Simulation summary

At the PBE level, AcPdPbBi (P4/nmm) shows a theoretical band gap of 0.00 eV.